First-principles data

CsCl-type RbBr (Pm-3m), +2.25% uniaxial strain along [110] by r²SCANh -> calculated direct band gap 5.707 eV; vs lab value: unstrained RbBr (Fm-3m): band gap 7.7 eV (single crystal)
CaSe (Fm-3m), on the lattice of PbSe by DFT-r2SCAN -> calculated direct band gap 3.449 eV; vs lab value: unstrained CaSe (NaCl structure, Fm-3m): smallest direct gap 4.9 eV (2 K, at X)
PbFCl-type LaOI (P4/nmm) by DFT-PBEsol (remark: doubtful: it relaxed to a cell whose proportions differ from the given one's by over 8%) -> Voigt–Reuss–Hill shear modulus 19.82 GPa, Hill-averaged Young's modulus 47.59 GPa, second-order elastic constant C11 106.2 GPa, second-order elastic constant C12 24.53 GPa, second-order elastic constant C13 12.45 GPa
Ti3Si3N8 (R-3m) by PET-OMat-S+D3(BJ) (machine-learned potential) -> atomic volume 10 Å^3/atom